DFT results

| formula | symmetry | system | method | electrical resistivity due to phonon scattering at 77 K in the Ziman approximation, using r2SCAN with any correction for spin-orbit interaction [uOhm cm] |
|---|---|---|---|---|
| Th3Ru2Al4 | No. 189 | spin-orbit: if heavy | the Boltzmann equation for a metal (r2SCAN, scaled by Ziman's formula, with PBEsol's spin-orbit correction) | 13.66 |
| ditungsten boride | No. 87 | spin-orbit: if heavy | the Boltzmann equation for a metal (r2SCAN, scaled by Ziman's formula, with PBEsol's spin-orbit correction) | 4.27 |
| Y2Pt2In | P4/mbm | - | the Boltzmann equation for a metal (r2SCAN, scaled by Ziman's formula, with PBEsol's spin-orbit correction) | 10.36 |
| HfZr2N | No. 36 | - | the Boltzmann equation for a metal (r2SCAN, scaled by Ziman's formula, with PBEsol's spin-orbit correction) | 8.60 |
| Ta2GaC MAX phase | No. 194 | - | the Boltzmann equation for a metal (r2SCAN, scaled by Ziman's formula, with PBEsol's spin-orbit correction) | 3.33 |
| Y4SnN3 | No. 194 | - | the Boltzmann equation for a metal (r2SCAN, scaled by Ziman's formula, with PBEsol's spin-orbit correction) | 5.18 |
| Cu4Au5 | No. 139 | - | the Boltzmann equation for a metal (r2SCAN, scaled by Ziman's formula, with PBEsol's spin-orbit correction) | 1.24 |
| NaZr3Te6 | P-31m | spin-orbit: if heavy | the Boltzmann equation for a metal (r2SCAN, scaled by Ziman's formula, with PBEsol's spin-orbit correction) | 19.09 |
| lanthanum platinum borocarbide | No. 139 | - | the Boltzmann equation for a metal (r2SCAN, scaled by Ziman's formula, with PBEsol's spin-orbit correction) | 4.71 |
| TlSn2Se3 | P-3m1 | spin-orbit: if heavy | the Boltzmann equation for a metal (r2SCAN, scaled by Ziman's formula, with PBEsol's spin-orbit correction) | 54.49 |
| fcc iridium | No. 225 | spin-orbit: if heavy | the Boltzmann equation for a metal (r2SCAN, scaled by Ziman's formula, with PBEsol's spin-orbit correction) | 0.80 |
| Ta3Cu | No. 123 | spin-orbit: if heavy | the Boltzmann equation for a metal (r2SCAN, scaled by Ziman's formula, with PBEsol's spin-orbit correction) | 7.48 |
| In3SbTe2 | Immm | - | the Boltzmann equation for a metal (r2SCAN, scaled by Ziman's formula, with PBEsol's spin-orbit correction) | 3.88 |
| Sc3CBi | No. 221 | - | the Boltzmann equation for a metal (r2SCAN, scaled by Ziman's formula, with PBEsol's spin-orbit correction) | 5.42 |
| La3SnC | Pm-3m | - | the Boltzmann equation for a metal (r2SCAN, scaled by Ziman's formula, with PBEsol's spin-orbit correction) | 16.50 |
| 211 MAX phase Ta2AlC | - | - | the Boltzmann equation for a metal (r2SCAN, scaled by Ziman's formula, with PBEsol's spin-orbit correction) | 2.09 |
| BaIr2B2 | No. 139 | - | the Boltzmann equation for a metal (r2SCAN, scaled by Ziman's formula, with PBEsol's spin-orbit correction) | 3.31 |
| CaAuIn | No. 62 | - | the Boltzmann equation for a metal (r2SCAN, scaled by Ziman's formula, with PBEsol's spin-orbit correction) | 6.71 |
| W2AlB2 | P4/mbm | - | the Boltzmann equation for a metal (r2SCAN, scaled by Ziman's formula, with PBEsol's spin-orbit correction) | 1.59 |
| Ni5SnAs2 | Immm | - | the Boltzmann equation for a metal (r2SCAN, scaled by Ziman's formula, with PBEsol's spin-orbit correction) | 5.02 |
| Zr4AuIn3 | No. 123 | - | the Boltzmann equation for a metal (r2SCAN, scaled by Ziman's formula, with PBEsol's spin-orbit correction) | 4.95 |
| Pa3Al | No. 139 | - | the Boltzmann equation for a metal (r2SCAN, scaled by Ziman's formula, with PBEsol's spin-orbit correction) | 5.51 |
| NaSn4Te5 | No. 71 | - | the Boltzmann equation for a metal (r2SCAN, scaled by Ziman's formula, with PBEsol's spin-orbit correction) | 26.55 |
| Zr2PbC | No. 194 | spin-orbit: if heavy | the Boltzmann equation for a metal (r2SCAN, scaled by Ziman's formula, with PBEsol's spin-orbit correction) | 3.44 |